Q: What does DD-PBE0 give for F on O's site in amorphous InGaZnO4 of low density (5.53 g/cm³) (at an O site originally bonded to Ga at 1.86 Å, Zn at 1.94 Å, In at 2.32 Å, In at 2.40 Å) (remark: a learned potential made the glass; not checked against measurements; one site in one model)?
A: The V_O filling energy per ½F2 (charge 0 vacant, +1 occupied, ε_F at the CBM, negative if energy is released) is -3.97 eV and the V_O filling energy per ½F2 (charge +2 vacant, +1 occupied, ε_F at the CBM, negative if energy is released) is -5.02 eV.

Task: estimate the DFT-HSE06 result for F occupying the oxygen site in a-In2O3 (mean over 7 sites with 4 In around the replaced O) (remark: a learned potential made the glass; not checked against measurements; the sites that gave a value needn't be typical).
Answer: V_O filling energy per ½F2 (charge +2 vacant, +1 occupied, ε_F at the CBM, negative if energy is released) -3.94 eV

Task: estimate the DD-PBE0 result for N_O in amorphous In-Ga-Zn-O (In:Ga:Zn = 2:1:2) (O site with d(O–Ga) = 1.90 Å and d(O–Zn) = 2.05, 2.05, 2.05 Å in the defect-free cell) (remark: a learned potential made the glass; not checked against measurements, and a related check on crystals missed; one site in one model).
Answer: V_O filling energy per ½N2 (charge 0 vacant, -1 occupied, ε_F at the CBM, negative if energy is released) -0.47 eV and V_O filling energy per ½N2 (charge +2 vacant, -1 occupied, ε_F at the CBM, negative if energy is released) -0.26 eV

Task: estimate the HISS result for F on O's site in amorphous In-Ga-Zn oxide (In:Ga:Zn = 1:3:2) (at an O site originally bonded to Ga at 1.84 Å, Zn at 1.88 Å, In at 2.22 Å) (remark: a learned potential made the glass; not checked against measurements; one site in one model).
Answer: V_O filling energy per ½F2 (charge 0 vacant, +1 occupied, ε_F at the CBM, negative if energy is released) -4.10 eV and V_O filling energy per ½F2 (charge +2 vacant, +1 occupied, ε_F at the CBM, negative if energy is released) -5.55 eV

Task: estimate the DFT-HSE06 result for N on O's site in amorphous In-Zn oxide (In:Zn = 1:2) (at an O site originally bonded to Zn at 1.95 Å, Zn at 2.03 Å, In at 2.12 Å, In at 2.51 Å) (remark: a learned potential made the glass; not checked against measurements, and a related check on crystals missed; one site in one model).
Answer: V_O filling energy per ½N2 (charge 0 vacant, -1 occupied, ε_F at the CBM, negative if energy is released) 1.24 eV and V_O filling energy per ½N2 (charge +2 vacant, -1 occupied, ε_F at the CBM, negative if energy is released) 1.57 eV

Q: What does HSE06 (relaxed in HSE06) give for substitutional N on the O site in amorphous In-Zn-O (In:Zn = 5:1) (mean of the values at the individual sites) (remark: a learned potential made the glass; not checked against measurements, and a related check on crystals missed; the sites that gave a value needn't be typical)?
A: The V_O filling energy per ½N2 (charge +2 vacant, -1 occupied, ε_F at the CBM, negative if energy is released) is 2.07 eV and the V_O filling energy per ½N2 (charge 0 vacant, -1 occupied, ε_F at the CBM, negative if energy is released) is 1.23 eV.

Task: estimate the HSE06 (relaxed in HSE06) result for Cl on O's site in amorphous In-Ga-Zn oxide (In:Ga:Zn = 1:1:2) (at an O site originally bonded to Zn at 1.93 Å, Zn at 2.01 Å, In at 2.08 Å, Zn at 2.11 Å) (remark: a learned potential made the glass; not checked against measurements; one site in one model).
Answer: V_O filling energy per ½Cl2 (charge 0 vacant, +1 occupied, ε_F at the CBM, negative if energy is released) -1.32 eV and V_O filling energy per ½Cl2 (charge +2 vacant, +1 occupied, ε_F at the CBM, negative if energy is released) -2.19 eV

Task: estimate the DFT-HSE06 result for substitutional N on the O site in amorphous In-Ga-O (In:Ga = 1:2) (original O-site coordination: 1 Ga + 2 In at 1.78, 2.05 and 2.12 Å, respectively) (remark: a learned potential made the glass; not checked against measurements, and a related check on crystals missed; one site in one model).
Answer: V_O filling energy per ½N2 (charge 0 vacant, -1 occupied, ε_F at the CBM, negative if energy is released) 0.96 eV and V_O filling energy per ½N2 (charge +2 vacant, -1 occupied, ε_F at the CBM, negative if energy is released) -0.62 eV

Q: What does DFT-HSE06 give for N_O in amorphous In-Ga-Zn-O (In:Ga:Zn = 4:2:3) (mean of the values at the individual sites) (remark: a learned potential made the glass; not checked against measurements, and a related check on crystals missed; the sites that gave a value needn't be typical)?
A: The V_O filling energy per ½N2 (charge +2 vacant, -1 occupied, ε_F at the CBM, negative if energy is released) is 0.63 eV.

Q: What does HISS give for substitutional N on the O site in amorphous In-Ga-O (In:Ga = 3:1) (mean of the values at the individual sites) (remark: a learned potential made the glass; not checked against measurements, and a related check on crystals missed)?
A: The V_O filling energy per ½N2 (charge +2 vacant, -1 occupied, ε_F at the CBM, negative if energy is released) is -0.04 eV.

Task: estimate the DFT-HSE06 result for F occupying the oxygen site in a-Ga2O3 (O site, d(Ga–O) = 1.81, 1.87, 1.92 Å in the defect-free cell) (remark: a learned potential made the glass; not checked against measurements; one site in one model).
Answer: V_O filling energy per ½F2 (charge 0 vacant, +1 occupied, ε_F at the CBM, negative if energy is released) -3.58 eV and V_O filling energy per ½F2 (charge +2 vacant, +1 occupied, ε_F at the CBM, negative if energy is released) -4.73 eV

Task: estimate the HSE06 (relaxed in HSE06) result for substitutional F on the O site in amorphous In-Zn-O (In:Zn = 2:1) (4-fold O site, pre-defect In–O distances 2.05/2.10/2.20/2.34 Å) (remark: a learned potential made the glass; not checked against measurements; one site in one model).
Answer: V_O filling energy per ½F2 (charge 0 vacant, +1 occupied, ε_F at the CBM, negative if energy is released) -5.00 eV and V_O filling energy per ½F2 (charge +2 vacant, +1 occupied, ε_F at the CBM, negative if energy is released) -3.45 eV

Q: What does DFT-HSE06 give for F_O in amorphous In-Ga-Zn-O (In:Ga:Zn = 5:1:3) (O site with bonds of 1.92 Å to Ga, 2.14 Å to Zn, and 2.26 and 2.28 Å to In before substitution) (remark: a learned potential made the glass; not checked against measurements; one site in one model)?
A: The V_O filling energy per ½F2 (charge 0 vacant, +1 occupied, ε_F at the CBM, negative if energy is released) is -4.95 eV and the V_O filling energy per ½F2 (charge +2 vacant, +1 occupied, ε_F at the CBM, negative if energy is released) is -4.40 eV.

Task: estimate the DFT-r2SCAN result for F_O in amorphous In-Ga-Zn-O (In:Ga:Zn = 1:1:4) (original O-site coordination: 1 Ga + 2 Zn at 1.82, 1.89 and 1.92 Å, respectively) (remark: a learned potential made the glass; not checked against measurements; one site in one model).
Answer: V_O filling energy per ½F2 (charge 0 vacant, +1 occupied, ε_F at the CBM, negative if energy is released) -4.68 eV and V_O filling energy per ½F2 (charge +2 vacant, +1 occupied, ε_F at the CBM, negative if energy is released) -4.81 eV

Q: What does DFT-r2SCAN give for Cl_O in amorphous In-Ga-Zn-O (In:Ga:Zn = 3:2:1) (original O-site coordination: 1 Ga + 2 In at 1.84, 2.08 and 2.11 Å, respectively) (remark: a learned potential made the glass; not checked against measurements; one site in one model)?
A: The V_O filling energy per ½Cl2 (charge 0 vacant, +1 occupied, ε_F at the CBM, negative if energy is released) is -1.99 eV and the V_O filling energy per ½Cl2 (charge +2 vacant, +1 occupied, ε_F at the CBM, negative if energy is released) is -1.06 eV.

Q: What does DFT-HSE06 give for F on O's site in amorphous In-Ga-Zn oxide (In:Ga:Zn = 2:3:1) (at an O site originally bonded to Ga at 1.86 Å, Ga at 2.06 Å, In at 2.20 Å, In at 2.23 Å) (remark: a learned potential made the glass; not checked against measurements; one site in one model)?
A: The V_O filling energy per ½F2 (charge 0 vacant, +1 occupied, ε_F at the CBM, negative if energy is released) is -4.07 eV and the V_O filling energy per ½F2 (charge +2 vacant, +1 occupied, ε_F at the CBM, negative if energy is released) is -4.49 eV.